First-principles data

| compound | symmetry | case | theory | remark | E_vac − EF [eV] |
|---|---|---|---|---|---|
| NbRu3 | I4/mmm | (100) surface, 3.8 Å film | optB88-vdW | - | 4.35 |
| (110) RuRh2NiAl4 surface | No. 99 | slab thickness = 10.5 Å | SG4 | - | 4.78 |
| Ba2PdGe | R3m | (11-20) surface, 4.5 Å film | HSE06 hybrid DFT | - | 2.68 |
| ZrSb | Cmcm | (010) surface, 15.6 Å film | DFT-LDA | - | 4.78 |
| (110) SrSn4 surface | No. 63 | slab thickness = 4.6 Å | r2SCAN meta-GGA | - | 3.51 |
| Ag2Cu2In | R-3m | (10-11) surface, 7.5 Å film | HSE06 hybrid DFT | - | 4.00 |
| NbRu2Fe | P4/mmm | (110) surface, 6.6 Å film | DFT-LDA | - | 4.93 |
| (111) NiCd3 surface | No. 221 | slab thickness = 7.1 Å | DFT (PBEsol) | - | 4.48 |
| (11-20) LaZnAsN surface | No. 160 | slab thickness = 4.0 Å | mBEEF | - | 4.11 |
| Fe2Ga2S5 | P-3m1 | sheet, 1 layer | rVV10 | not the ground state | 4.54 |
| (11-20) PtAgCu2 surface | No. 166 | slab thickness = 5.4 Å | r2SCAN meta-GGA | - | 4.53 |
| ZrCoPt2 | I4/mmm | (100) surface, 7.8 Å film | r2SCAN meta-GGA | - | 4.30 |
| (10-10) MgYTl surface | No. 189 | slab thickness = 19.4 Å | vdW-DF-C09 | - | 2.94 |
| (10-10) MgCu3Zn2 surface | No. 194 | slab thickness = 3.6 Å | WC | - | 3.73 |
| (100) Ni5In surface | No. 65 | slab thickness = 7.3 Å | HSE06 hybrid DFT | doubtful | 4.42 |
| (100) Mg8Bi surface | No. 139 | slab thickness = 4.9 Å | DFT (PBEsol) | - | 3.51 |
| (001) Pd6CuAl2 surface | No. 69 | slab thickness = 18.2 Å | MS-B86bl | - | 4.68 |
| (311) L12 Au3Cu surface | - | slab thickness = 3.6 Å | DFT (PBEsol) | - | 4.97 |
| (100) USiSe surface | No. 139 | slab thickness = 5.8 Å | DFT-LDA | - | 3.96 |
| (110) MoCu surface | No. 123 | slab thickness = 9.1 Å | DFT (PBEsol) | - | 4.44 |
| (010) MoCr surface | No. 65 | slab thickness = 6.4 Å | TASK | doubtful | 4.22 |
| (110) half-Heusler ErAuSn surface | No. 216 | slab thickness = 4.7 Å | v2-sregTM | - | 3.58 |
| Sc3Ta2NbC6 | - | thin film exposing the (010) face, ~14 Å slab cut parallel to {11-20} of the hexagonal parent structure, with Hf occupying the outermost Sc sites | HISS | - | 3.99 |
| (11-20) TaVB4 surface | No. 191 | slab thickness = 6.1 Å | HSE12s | - | 5.08 |
| (110) CrMn2Ni surface | No. 123 | slab thickness = 6.1 Å | optB88-vdW | doubtful | 4.70 |
| (001) TaTi4C5 surface | No. 87 | slab thickness = 6.5 Å | r2SCAN meta-GGA | - | 4.00 |
| (010) Y2ScZr3N6 surface | No. 12 | slab thickness = 4.9 Å | DFT (PBEsol) | - | 2.76 |
| (110) V4CrMn3 surface | No. 123 | slab thickness = 4.0 Å | DFT (PBEsol) | - | 4.69 |
| GdNiO3 | Pnma | (100) surface, 10.9 Å film | HSE06 hybrid DFT | doubtful: the result may owe much to the strain of another method's geometry | 5.97 |
| CaMg5Sn6 | - | thin film exposing the (010) face, approximately 14 Å in thickness, {110}-oriented in the parent tetragonal frame, silver in place of the outermost magnesium | HSE03 | doubtful | 4.27 |
| AgAl3 | P4/nmm | (100) surface, 10.1 Å film | DFT-LDA | - | 4.39 |
| (100) VAu3 surface | No. 129 | slab thickness = 4.7 Å | r2SCAN meta-GGA | - | 4.61 |